At the HSE06@PBE level, a two-dimensional crystal of WMo2S6 (#8) (layer count 1) shows a computed bandgap energy of 2.38 eV.
According to WC, Ru2CoSn (#225) has a computed bandgap energy of 0.00 eV.
At the HSE06@PBE level, a two-dimensional crystal of ZrSSe (#156) (N = 2 layers) (remark: doubtful) shows a VBM depth below vacuum of 6.14 eV.
At the DFT-PBE level, Ge2BiSbTe5 (Cm) shows a volume per atom of 32.8 Å³ per atom.